{"compound": "Gd4MgMnCr2O12", "space_group": "P-1", "method": "DFT-PBEsol", "density [g/cm³]": 7.67, "energy above competing phases [meV/atom]": 19, "states at Fermi level [per eV per atom]": 0.08}
{"compound": "Cu5Si2S", "space_group": "P42/m", "method": "DFT-r2SCAN", "density [g/cm³]": 6.10, "energy above competing phases [meV/atom]": 257, "cohesive energy [eV/atom]": 3.92, "states at Fermi level [per eV per atom]": 0.23}
{"compound": "LiAl₂Cr₃O₁₂C₂", "space_group": "R3̄", "method": "DFT-r2SCAN", "density [g/cm³]": 3.83, "cohesive energy [eV/atom]": 5.70}
{"compound": "B2 TiNi", "space_group": "Pm-3m", "experimental value": "density 6.45 g/cm³ (austenite)", "method": "DFT-r2SCAN", "density [g/cm³]": 6.63, "cohesive energy [eV/atom]": 5.00, "states at Fermi level [per eV per atom]": 1.228}
{"compound": "Mg2WSe5", "space_group": "P-1", "method": "r2SCAN+rVV10", "density [g/cm³]": 5.80, "energy above competing phases [meV/atom]": 75, "cohesive energy [eV/atom]": 4.09}
{"compound": "Sr3Tm2Si5", "space_group": "Cmcm", "method": "DFT-r2SCAN", "density [g/cm³]": 5.02, "energy above competing phases [meV/atom]": 98, "states at Fermi level [per eV per atom]": 0.41}
{"compound": "Ti5V2N8", "space_group": "C2/m", "method": "r2SCAN-L", "density [g/cm³]": 5.18, "states at Fermi level [per eV per atom]": 0.28}
{"compound": "WMn₂O₇", "space_group": "P2₁/c", "method": "r2SCAN+U+rVV10", "density [g/cm³]": 6.57, "energy above competing phases [meV/atom]": 68}